Cd2Cs4GeSiTe8 (10-1) (Cc, no. 9)
functional: r²SCAN+rVV10
surface energy per unit area: 0.23 J/m²

Al20Ga4Fe7 (201) (Pm-3, no. 200), no spin
functional: r2SCAN
remark: may be polar
surface energy per unit area: 1.72 J/m²

LaAcAl2O6 (Fm-3m), (110) surface
functional: r2SCAN
surface energy per unit area: 1.55 J/m²

In16O17 (102) (I-4m2, no. 119)
functional: r2SCAN
remark: may be polar
surface energy per unit area: 0.77 J/m²

ZnGeAsP (221) (Cc, no. 9)
functional: r2SCAN
surface energy per unit area: 0.83 J/m²

Nb3HfO6 (21-31) (R-3, no. 148)
functional: r2SCAN
surface energy per unit area: 1.30 J/m²

Sr7Ge5N4 (10-2) (P2_1/m, no. 11)
functional: r²SCAN+rVV10
surface energy per unit area: 0.97 J/m²

BeGeN2 (210) (Pna2_1, no. 33)
functional: r2SCAN
remark: may be polar
surface energy per unit area: 2.33 J/m²

GaTl2Mg5 (321) (I4/mcm, no. 140)
functional: r2SCAN
surface energy per unit area: 0.61 J/m²

Ni2B (110) (Fm-3m, no. 225), no spin
functional: r2SCAN
surface energy per unit area: 2.32 J/m²

CoFe5B2 (110) (Pmmm, no. 47)
functional: r2SCAN
surface energy per unit area: 2.57 J/m²

HfPd2Ag3 (P4/mmm), (111) surface
functional: PBEsol
remark: perhaps lowered by a distortion
surface energy per unit area: 1.51 J/m²

GaPt2 (210) (Fm-3m, no. 225)
functional: r2SCAN
surface energy per unit area: 1.49 J/m²

Al4Cu3Si4 (010) (Ibam, no. 72)
functional: r2SCAN
surface energy per unit area: 0.95 J/m²

MgNaBrCl2 (121) (Pnma, no. 62)
functional: r2SCAN
surface energy per unit area: 0.27 J/m²

W3Lu2O12 (100) (Pm, no. 6)
functional: r2SCAN
surface energy per unit area: 0.39 J/m²

Pb3Bi2Te6 (Cmcm), (130) surface
functional: r²SCAN+rVV10
surface energy per unit area: 0.37 J/m²

MoLiOCl2F3 (111) (C2/m, no. 12)
functional: r²SCAN+rVV10
remark: perhaps lowered by a distortion
surface energy per unit area: 0.11 J/m²

Cu3GeS4 (111) (I-42m, no. 121)
functional: r²SCAN+rVV10
surface energy per unit area: 0.78 J/m²

TmGeO (10-10) (P6_3mc, no. 186)
functional: r2SCAN
surface energy per unit area: 1.03 J/m²

Ta7Cu6LuO22 (10-11) (R-3, no. 148)
functional: r2SCAN
surface energy per unit area: 1.17 J/m²

Nb7Zr (211) (Im-3m, no. 229)
functional: r2SCAN
surface energy per unit area: 2.21 J/m²

Ir3AgO8 (301) (Immm, no. 71)
functional: r2SCAN
surface energy per unit area: 1.08 J/m²

NiTa2O6 (P42/mnm), (110) surface
functional: r²SCAN+U
surface energy per unit area: 1.09 J/m²